- bare Al(111), ordered monolayer of the sulfonic acid C12H26O3S (R-SO3H → RSO3* + ½ H2, R = dodecyl), 4.84 molecules per nm², 1 per cell: rev-vdW-DF2 (remark: not checked against measurements) work function of the bare surface 4.32 eV